First-principles data

crystal  functional  remark  adsorption energy at the step's foot, from the free atom (negative if bound) [eV]
Au/Ag(100), single adatom at a close-packed step  PBEsol  the same calculation in r2SCAN+rVV10 missed its lab check on metal adatoms  -3.604
Ir/Nb(110), single adatom at a close-packed step  r²SCAN+rVV10  this method missed its lab check on metal adatoms; the adatom is metastable, as it's lower once it enters or rearranges the surface; the slab's magnetism may be an artefact  -8.392
Co/Au(100), single adatom at a close-packed step  r²SCAN+rVV10  this method missed its lab check on metal adatoms  -3.922
Pd monomer at an A step (square microfacet) on Co(0001)  RPBE  the same calculation in r2SCAN+rVV10 missed its lab check on metal adatoms  -3.598
lone Ni adatom on stepped Zn(0001) at the B step (triangular microfacet)  r²SCAN+rVV10  this method missed its lab check on metal adatoms; a lower site may have been missed; the adatom is metastable, as it's lower once it enters or rearranges the surface  -4.053
lone Mg adatom on stepped Rh(111) at the B step (triangular microfacet)  r²SCAN+rVV10  this method missed its lab check on metal adatoms; the slab's magnetism may be an artefact  -3.459
In monomer at an A step (square microfacet) on Pt(111)  r²SCAN+rVV10  this method missed its lab check on metal adatoms; the slab's magnetism may be an artefact  -4.916